Computed values

trisilver phosphate (Ag3PO4) (R3c) / DFT (r2SCAN) (remark: signs depend on the cell's orientation) / d33 (SHG) 4.05 pm/V / d31 (SHG) 0.47 pm/V / d22 (SHG) -0.23 pm/V